crystal, symmetry, functional, energy spacing of the two uppermost valence bands [eV]
Fr3AuCl2, Immm, r2SCAN+rVV10, 1.23
Al4Sr11BaO16F4, P422, DFT-r2SCAN, 0.00
C8H14N4O, P-1, r2SCAN+rVV10, 0.07
Na2InO2F, Pmmn, DFT-r2SCAN, 0.03
C14H14S2, P21/c, r2SCAN+rVV10, 0.00
C6H6O4, P21/m, r2SCAN+rVV10, 0.00
potassium thulium yttrium selenide (K3Tm2YSe6), C2/m, r2SCAN+rVV10, 0.00
tungsten(IV) telluride, P-6m2, r2SCAN+rVV10, 0.05
Ba2TbTaO6, Fm-3m, DFT-r2SCAN, 0.00
yttrium indium oxide (Y3InO6), R-3, DFT-r2SCAN, 0.00
Ni3P2Se8, P-3m1, r2SCAN+rVV10, 0.00
NaCs2AsS4, C2/m, r2SCAN+rVV10, 0.05
Cs4BrCl3, Pm-3m, r2SCAN+rVV10, 0.00
lithium palladium oxide (Li6Pd2O7), P-1, DFT-r2SCAN, 0.11
Ga2GeO4F2, Pnma, DFT-r2SCAN, 0.00
C4H14CaN2O7, P-1, r2SCAN+rVV10, 0.00
C4H9NO2S, P-1, r2SCAN+rVV10, 0.09
silver scandium fluoride (Ag2ScF5), Pnma, DFT-r2SCAN, 0.00
calcium cadmium fluoride (Ca4CdF10), R-3m, DFT-r2SCAN, 0.07
CdBaOTe, P63mc, r2SCAN+rVV10, 0.00
C29H28O4, I-4, r2SCAN+rVV10, 0.02
CH3N4NaO2, P21/c, r2SCAN+rVV10, 0.00
Ca2GeAs2, P21/c, DFT-r2SCAN, 0.00
BaCl2F8, I-4, DFT-r2SCAN, 0.00